DFT results

Q: What does PBE+D3(BJ) give for W$_{2}$SeTe$_{3}$ (P3m1, #156) (-1.6% biaxial strain in the (0001) plane) (remark: without LO-TO splitting)?
A: The highest Γ-point phonon frequency is 278 cm⁻¹.